When the (001) surface of YCrO4 (I41/a) (8.4 Å film) is calculated with DFT (PBEsol), the total magnetic moment per atom is 0.17 μ_B/atom.

We ran HSE06@PBE on a (1 1 0) slab of B3 aluminum arsenide (6.1 Å film) and found that its calculated E_g^dir is 1.256 eV. In experiments on bulk AlAs (F-43m), the smallest direct gap is 3.13 eV.